a free-standing (-111) film of 6 cation layers cut from monoclinic (P21/c) HfO2, with 2 H2O taken up on each face, doped with 1 Al for Hf and 1 interstitial H per 44 Å² cell, dopants in the outermost cation layer
functional: r2SCAN on r2SCAN+rVV10 geometries
remark: not checked against measurements; sensitive to the arrangement of H
change on doping in the vacuum-level step (face near the dopants minus far face): -0.17 eV

freestanding Hf0.5Zr0.5O2 membrane with (001) faces and 6 cation layers, derived from the polar oIII polymorph (Pca2_1), polar axis c, Hf and Zr in alternate planes, 1×2 cell, with 2 × (OH⁻ added on the positive face and H⁺ added on the negative face), doped with 1 N for O and 1 F for O per 53 Å² cell, dopants in the outermost cation layer at the polarization's positive face
functional: PBEsol on r2SCAN+rVV10 geometries
remark: not checked against measurements; includes a lasting rearrangement of the host; sensitive to the arrangement of H
change on doping in the vacuum-level step (polarization's positive face minus polarization's negative face): -0.51 eV

unsupported (0001) nanosheet of 7 cation layers taken from the wurtzite polymorph of AlN (P6_3mc), 2×2 cell, with 3 × (OH⁻ added on the positive face and H⁺ added on the negative face), doped with 1 Y for Al per 33 Å² cell, dopants in the outermost cation layer at the polarization's positive face
functional: PBEsol on r2SCAN+rVV10 geometries
remark: not checked against measurements; includes a lasting rearrangement of the host; sensitive to the arrangement of H
change on doping in the vacuum-level step (polarization's positive face minus polarization's negative face): -0.11 eV

freestanding ZrO2 membrane with (111) faces and 6 cation layers, derived from the polar oIII polymorph (Pca2_1), polar axis c, with 1 × (OH⁻ added on the positive face and H⁺ added on the negative face), doped with 1 Ti for Zr per 46 Å² cell, dopants in the outermost cation layer at the polarization's positive face
functional: PBEsol on r2SCAN+rVV10 geometries
remark: not checked against measurements; sensitive to the arrangement of H
change on doping in the vacuum-level step (polarization's positive face minus polarization's negative face): 0.10 eV

freestanding ZrO2 membrane with (001) faces and 6 cation layers, derived from the polar oIII polymorph (Pca2_1), polar axis c, 1×2 cell, with 2 × (OH⁻ added on the positive face and H⁺ added on the negative face), doped with 1 Ca for Zr and 1 O vacancy per 53 Å² cell, dopants in the outermost cation layer at the polarization's positive face
functional: r2SCAN+rVV10
remark: not checked against measurements; the doped film is only metastable; sensitive to the arrangement of H
change on doping in the vacuum-level step (polarization's positive face minus polarization's negative face): 0.84 eV

unsupported (0001) nanosheet of 7 cation layers taken from the wurtzite polymorph of GaN (P6_3mc), 2×2 cell, with 3 × (OH⁻ added on the positive face and H⁺ added on the negative face), doped with 1 In for Ga per 35 Å² cell, dopants in the middle layers
functional: r2SCAN on r2SCAN+rVV10 geometries
remark: not checked against measurements; sensitive to the arrangement of H; its sign can depend on which middle layer the dopants took
change on doping in the vacuum-level step (polarization's positive face minus polarization's negative face): -0.11 eV

freestanding ZrO2 membrane with (001) faces and 6 cation layers, derived from the polar oIII polymorph (Pca2_1), polar axis c, 1×2 cell, with 2 × (OH⁻ added on the positive face and H⁺ added on the negative face), doped with 2 Nd for Zr and 1 O vacancy per 53 Å² cell, dopants in the outermost cation layer at the polarization's negative face
functional: r2SCAN+rVV10
remark: not checked against measurements; sensitive to the arrangement of H
change on doping in the vacuum-level step (polarization's positive face minus polarization's negative face): -0.18 eV

freestanding Hf0.5Zr0.5O2 membrane with (111) faces and 6 cation layers, derived from the polar oIII polymorph (Pca2_1), polar axis c, Hf and Zr in alternate planes, 1×2 cell, with 2 × (OH⁻ added on the positive face and H⁺ added on the negative face), doped with 1 Si for Hf per 91 Å² cell, dopants in the outermost cation layer at the polarization's negative face
functional: LDA on r2SCAN+rVV10 geometries
remark: not checked against measurements; sensitive to the arrangement of H
change on doping in the vacuum-level step (polarization's positive face minus polarization's negative face): -0.29 eV

freestanding Hf0.5Zr0.5O2 membrane with (100) faces and 6 cation layers, derived from the polar oIII polymorph (Pca2_1), polar axis c, Hf and Zr in alternate planes, 1×2 cell, bare, doped with 1 Zn for Hf and 1 O vacancy per 51 Å² cell, dopants in the middle layers
functional: LDA on r2SCAN+rVV10 geometries
remark: not checked against measurements; the doped film is only metastable; includes a rearrangement of a face; its sign can depend on which middle layer the dopants took
change on doping in the vacuum-level step (face with the higher vacuum level before doping minus face with the lower vacuum level before doping): 0.06 eV

a free-standing (-111) film of 6 cation layers cut from monoclinic (P21/c) Hf0.5Zr0.5O2, Hf and Zr in alternate planes, with 2 H2O taken up on each face, doped with 1 La for Hf and 1 interstitial H per 44 Å² cell, dopants in the outermost cation layer at the face with the higher vacuum level before doping
functional: r2SCAN+rVV10
remark: not checked against measurements; sensitive to the arrangement of H
change on doping in the vacuum-level step (face with the higher vacuum level before doping minus face with the lower vacuum level before doping): -0.22 eV

m-Hf0.5Zr0.5O2 (-111) slab in vacuum (P21/c, 6 cation layers), Hf and Zr in alternate planes, with 2 H2O taken up on each face, doped with 1 Ge for Hf per 44 Å² cell, dopants in the second cation layer at the face with the higher vacuum level before doping
functional: r2SCAN on r2SCAN+rVV10 geometries
remark: not checked against measurements; sensitive to the arrangement of H
change on doping in the vacuum-level step (face with the higher vacuum level before doping minus face with the lower vacuum level before doping): 0.02 eV

freestanding ZrO2 membrane with (001) faces and 6 cation layers, derived from the polar oIII polymorph (Pca2_1), polar axis c, 1×2 cell, with 2 × (OH⁻ added on the positive face and H⁺ added on the negative face), doped with 1 La for Zr and 1 interstitial H per 53 Å² cell, dopants in the outermost cation layer at the polarization's positive face
functional: PBEsol on r2SCAN+rVV10 geometries
remark: not checked against measurements; sensitive to the arrangement of H
change on doping in the vacuum-level step (polarization's positive face minus polarization's negative face): -0.31 eV

freestanding Hf0.5Zr0.5O2 membrane with (001) faces and 6 cation layers, derived from the polar oIII polymorph (Pca2_1), polar axis c, Hf and Zr in alternate planes, 1×2 cell, with 2 × (OH⁻ added on the positive face and H⁺ added on the negative face), doped with 2 Sc for Hf and 1 O vacancy per 53 Å² cell, dopants in the outermost cation layer at the polarization's negative face
functional: r2SCAN on r2SCAN+rVV10 geometries
remark: not checked against measurements; sensitive to the arrangement of H
change on doping in the vacuum-level step (polarization's positive face minus polarization's negative face): 0.07 eV

freestanding HfO2 membrane with (010) faces and 6 cation layers, derived from the polar oIII polymorph (Pca2_1), polar axis c, 2×1 cell, bare, doped with 1 Ti for Hf per 53 Å² cell, dopants in the middle layers
functional: r2SCAN on r2SCAN+rVV10 geometries
remark: not checked against measurements; its sign can depend on which middle layer the dopants took
change on doping in the vacuum-level step (face with the higher vacuum level before doping minus face with the lower vacuum level before doping): 0.02 eV

free-standing (101) slab of tetragonal (P42/nmc) Hf0.5Zr0.5O2 with 6 cation layers, indexed on a 3.6 × 3.6 × 5.2 Å cell, Hf and Zr in alternate planes, with 2 H2O taken up on each face, doped with 1 Ti for Hf per 45 Å² cell, dopants in the outermost cation layer at the face with the higher vacuum level before doping
functional: r2SCAN+rVV10
remark: not checked against measurements; sensitive to the arrangement of H
change on doping in the vacuum-level step (face with the higher vacuum level before doping minus face with the lower vacuum level before doping): -0.10 eV